Calculated properties

According to rev-vdW-DF2//r²SCAN+rVV10, H2O adsorbed on a full inhibitor layer of 2,2,6,6-tetramethyl-3,5-heptanedione (enol) (bound by Hthd + OH* → C11H19O2* + H2O; 1.7 per nm²) on amorphous HfO<sub>2</sub> film surface with an areal OH density of 6.7/nm² (cell footprint 1.19 nm²) (remark: r2SCAN+rVV10 missed its lab check on layers' densities and losses; one patch of a glass that a learned potential made) has a molecular adsorption energy (negative if bound) of -1.01 eV.